Simulation summary

crystal, space group, system, theory, surface energy [J/m2]
NbSbF, R3m, "(11-20) surface, 7.6 Å film", PET-MAD-S 1.6 (machine-learned potential), 0.39